First-principles data

Q: What does AM05+SOC give for ScMoCr4 (space group F-43m)?
A: The N(E) within ~0.2 eV of EF is 0.689 states/eV per atom.

Task: estimate the r²SCAN result for SrNiCuZn (space group R3m).
Answer: V/N 19.9 Å3/atom

Task: estimate the PBEsol+D3 result for CdMg4S4Se (space group I-4m2) (-3% biaxial strain parallel to (110)).
Answer: theoretical band gap 2.62 eV

Q: What does r²SCAN give for V2PdAsS4 (space group P-3m1)?
A: The heat of formation is -0.75 eV/atom.